| Formula | Symmetry | System | Theory | Remark | Result |
|---|---|---|---|---|---|
| tetragonal YNi$_2$B$_2$C | No. 139 | +2% (001) biaxial strain | GGA-PBE | - | DOS within ~0.2 eV of E$_F$ 0.435 states/eV per atom; energy relative to the unstrained structure 6.243 meV per atom; mean biaxial stress (tension positive) 4.456 GPa |
| hexagonal TaWSe$_4$ | No. 187 | +3% (0001) biaxial strain | LDA | - | DOS within ~0.2 eV of E$_F$ 0.450 states/eV per atom |
| IrAl3 | R-3m | -0.8% uniaxial strain along [1-100] | r²SCAN | - | DOS within ~0.2 eV of E$_F$ 0.365 states/eV per atom; energy relative to the unstrained structure 0.611 meV per atom; applied uniaxial stress (σ > 0 for tension) -1.699 GPa |
| cubic Li$_3$Ge | No. 225 | lattice fixed to that of Li$_3$Pb | GGA-PBEsol | - | DOS within ~0.2 eV of E$_F$ 0.398 states/eV per atom; average v$_F$ 6.654 10⁵ m/s; Hill-averaged shear modulus G$_H$ 14.20 GPa; E$_{Hill}$ 31.99 GPa; c$_{11}$ 21.27 GPa; c$_{12}$ 10.80 GPa |
| cubic Li$_2$AgSn | No. 216 | - | LDA | - | DOS within ~0.2 eV of E$_F$ 0.262 states/eV per atom; average v$_F$ 10.14 10⁵ m/s |
| tetragonal AgCu$_2$AuSn$_2$ | No. 107 | - | GGA-PBEsol | - | DOS within ~0.2 eV of E$_F$ 0.315 states/eV per atom |
| rhombohedral CdMnO$_2$ | No. 166 | (0001) biaxial strain, ε$_∥$ = +2.4%, ε$_⊥$ = 0 | AM05 | doubtful | DOS within ~0.2 eV of E$_F$ 0.156 states/eV per atom; spin polarization around the Fermi energy 85.23 % |
| tetragonal NbOF$_2$ | No. 123 | - | GGA-PBEsol | - | DOS within ~0.2 eV of E$_F$ 0.459 states/eV per atom; average v$_F$ 4.406 10⁵ m/s |
| trigonal MnFePt | No. 156 | - | RPBE | - | DOS within ~0.2 eV of E$_F$ 1.301 states/eV per atom; average v$_F$ 3.219 10⁵ m/s |
| rhombohedral BiRuO$_3$ | No. 161 | - | r²SCAN | - | DOS within ~0.2 eV of E$_F$ 0.603 states/eV per atom |
| Cu2MnGaTe4 | I-4 | +1.6% biaxial strain in the (001) plane, other dimensions held | GGA-PBEsol | - | DOS within ~0.2 eV of E$_F$ 0.318 states/eV per atom; spin polarization around the Fermi energy 97.79 %; largest local magnetic moment (spin contribution) 3.844 μB; energy relative to the unstrained structure 4.756 meV per atom; mean biaxial stress (tension positive) 1.720 GPa |
| Ru4Ir | P-3m1 | - | LAK | - | DOS within ~0.2 eV of E$_F$ 0.795 states/eV per atom |